Task: estimate the ωB97M-V//ωB97X-D3(BJ) result for gaseous acnac⁺ (rearranged, cation of: the neutral radical of the 4-methylamino-3-penten-2-onato ligand).
Answer: spin degeneracy of the electronic ground state 1

Q: What does ωB97M-V//PBE0-D3(BJ) give for gaseous PtCl2(PMe3)2?
A: The ground-spin-state multiplicity is 1.

Task: estimate the ωB97M-V//ωB97X-D3(BJ) result for gaseous Ru(dmae) (name: (2-dimethylaminoethoxo)ruthenium) (remark: a ground state's spin is unsure).
Answer: spin degeneracy of the electronic ground state 2

Q: What does ωB97M-V//ωB97X-D3(BJ) give for gaseous RuF2(CO) (name: carbonyldifluororuthenium)?
A: The spin degeneracy of the electronic ground state is 3.